First-principles data

## Au₄Pd₃Y in I4/mmm, #139
DFT (r2SCAN) results
formation energy per atom: -0.46 eV atom⁻¹

## CoHfZr₂ in Cmc2₁, #36
hybrid DFT (HSE06) results
formation energy per atom: -0.03 eV atom⁻¹

## PtRh₂Ru in P4mm, #99
DFT (r2SCAN) results
formation energy per atom: 0.00 eV atom⁻¹

## FHMg₄N₂ in Imma, #74
WC results
remark: doubtful: it includes the strain energy of another functional's geometry
formation energy per atom: -1.17 eV atom⁻¹